We ran DFT-PBEsol on the (001) surface of Ag2Zn3Ga2 (C2/m) (13.0 Å film) and found that its density of states N(E) averaged over approximately EF ± 0.2 eV is 0.261 states/eV per atom.
We ran DFT (r2SCAN) on the (10-10) facet of Zr6Ga2Al (P-62m) (19.5 Å slab) and found that its density of states N(E) averaged over approximately EF ± 0.2 eV is 1.249 states/eV per atom.
We ran TM on the (001) facet of MoPd12 (Im-3) (11.0 Å slab) and found that its density of states N(E) averaged over approximately EF ± 0.2 eV is 1.114 states/eV per atom.
When the (10-10) surface of HfCoAl (P-62m) (17.7 Å film) is calculated with BLYP, the density of states N(E) averaged over approximately EF ± 0.2 eV is 0.793 states/eV per atom.
When a slab model of the (001) surface of ZrNb2Mo2 (around 9 Å in thickness, indices relative to the ordered structure's axes, outermost Mo exchanged for Ta) is calculated with hybrid DFT (HSE06), the density of states N(E) averaged over approximately EF ± 0.2 eV is 0.943 states/eV per atom.
When the (110) facet of NbReS2Te2 (Imm2) (15.3 Å slab) is calculated with DFT (r2SCAN), the density of states N(E) averaged over approximately EF ± 0.2 eV is 0.426 states/eV per atom.
When the (110) facet of CuIn2Sn2 (C2/c) (11.2 Å slab) is calculated with hybrid DFT (HSE06) (remark: doubtful), the density of states N(E) averaged over approximately EF ± 0.2 eV is 0.327 states/eV per atom.
We ran MGGAC on the (11-20) facet of Fe (P6/mmm) (5.7 Å slab) and found that its density of states N(E) averaged over approximately EF ± 0.2 eV is 0.844 states/eV per atom, its spin polarisation near the Fermi level is -71.06 % and its largest local spin magnetic moment μ_spin is 2.867 μB.